Computed values

Q: What does HSE06+D3 give for S [Cmcm, no. 63] (P = 1.5 GPa)?
A: The calculated minimum vertical band gap is 1.787 eV.

Task: estimate the DFT-LDA result for GaAl2Cu3Se6 [C2, no. 5] (keeping the Cu3Al2InSe6 lattice).
Answer: calculated minimum vertical band gap 0.261 eV

Task: estimate the HSE result for beta-CdUO4 (uniaxial strain ε = +0.8% along [001]).
Answer: calculated minimum vertical band gap 3.898 eV

Q: What does r2SCAN+D3(BJ) give for C14H14N4O4 [P-1, no. 2] (+3% (001) biaxial strain, out-of-plane dimension fixed)?
A: The calculated minimum vertical band gap is 1.937 eV.

Task: estimate the r2SCAN50 result for Ti3ZnLi2O8 [P2_13, no. 198] (-0.8% (001) biaxial strain).
Answer: calculated minimum vertical band gap 8.446 eV

Task: estimate the RS-DDH result for BaSiBr6 [Fm-3m, no. 225].
Answer: calculated minimum vertical band gap 4.067 eV

Task: estimate the HSE06+D3 result for C10H4Cl2N2S [P-1, no. 2] (P = 3 GPa).
Answer: calculated minimum vertical band gap 2.019 eV

In the lab, unstrained WO3 (P21/c) shows a smallest direct gap of 3.5 eV (direct optical gap, photoelectrochemical).
Task: estimate the GGA-PBEsol result for monoclinic WO3 [P2_1/c, no. 14] (+1.5% (010) biaxial strain).
Answer: calculated minimum vertical band gap 1.260 eV